Simulation summary

## triclinic InAuRb2I6 (P1, no. 1)
r2SCAN+rVV10 results
energy of formation: -0.92 eV/atom

## GdCu2ScO4 (P-3m1)
r2SCAN meta-GGA results
energy of formation: -2.48 eV/atom

## monoclinic Na3YP2O8 (C2/m, no. 12)
r2SCAN meta-GGA results
energy of formation: -2.77 eV/atom

## ScHfMo4 (F-43m)
r2SCAN meta-GGA results
energy of formation: -0.07 eV/atom

## Ta4VMo (P4/mmm)
r2SCAN meta-GGA results
energy of formation: -0.08 eV/atom

## trigonal HgYNaCl6 (P-31c, no. 163)
r2SCAN+rVV10 results
energy of formation: -1.94 eV/atom

## orthorhombic PuNaO3 (Pnma, no. 62)
r2SCAN meta-GGA results
energy of formation: -2.73 eV/atom

## orthorhombic Zn2Rh3V (Cmmm, no. 65)
r2SCAN meta-GGA results
energy of formation: -0.53 eV/atom

## C21H18Si (P-1)
r2SCAN+rVV10 results
energy of formation: 0.05 eV/atom

## monoclinic Ca6As2PN (P21/c, no. 14)
r2SCAN+rVV10 results
energy of formation: -1.29 eV/atom

## In2S3 (Pbam)
r2SCAN+rVV10 results
energy of formation: -0.70 eV/atom
measured: In2S3 (I41/amd): formation enthalpy -0.7371 eV/atom (298 K)

## monoclinic Ca3CuNi2P4O16 (C2/c, no. 15)
r2SCAN+U results
energy of formation: -2.59 eV/atom

## tetragonal Pd3La2Ge4Si (P-4m2, no. 115)
r2SCAN meta-GGA results
energy of formation: -0.76 eV/atom

## LiTlPaCl6 (P-31c)
r2SCAN+rVV10 results
energy of formation: -2.01 eV/atom

## IrPd4Pt15 (P4/mmm)
r2SCAN meta-GGA results
energy of formation: -0.01 eV/atom

## tetragonal In3Au4Ba2Sb (P-4m2, no. 115)
r2SCAN meta-GGA results
energy of formation: -0.64 eV/atom